{"compound": "AlN(0001), with three F for every four top Al atoms", "system": "surface Al atom (bonded to 3 N; 2.0 Å below the adsorbate-free surface's top heavy atom) beside intact adsorbed acetylacetone (enol), coverage 1.00 per nm²", "method": "r2SCAN ΔSCF on r2SCAN+rVV10 geometries", "remark": "its lab check passed, but had no case like this; the slab has an unscreened polarization field; the slab's own field lowers the top's lines by roughly 0.55 eV against the substrate's; a bond of the surface opens", "core-level Al 2p3/2 binding-energy shift (relative to the substrate's own line) [eV]": 0.69, "initial-state part of the Al 2p3/2 shift (relative to the substrate's own line) [eV]": 0.49}
{"compound": "ZnO(101̄0) (wurtzite, clean surface)", "system": "Al atom (in CH3Al; bonded to C, and to 3 O of the surface) of the adsorbed product of the step AlMe2* → AlMe* + Me* (earlier: AlMe3 monomer dissociates at its bond to Me), at a coverage of 0.75/nm²", "method": "PBEsol ΔSCF on r2SCAN+rVV10 geometries", "remark": "not checked against measurements; the product may have lower forms", "core-level Al 2p3/2 binding-energy shift (relative to Al bonded to 3 C in gaseous AlMe3) [eV]": -1.01}
{"compound": "bare α-Al2O3(0001)", "system": "surface Al atom (bonded to 3 O, and to I of the adsorbate; 0.2 Å above the adsorbate-free surface's top heavy atom) beside intact adsorbed HI, coverage 0.73 per nm²", "method": "HSE06 ΔSCF on r2SCAN+rVV10 geometries", "remark": "its lab check passed, but had no case like this; at best metastable, as a reacted form is lower", "core-level Al 2p3/2 binding-energy shift (relative to the substrate's own line) [eV]": 0.06}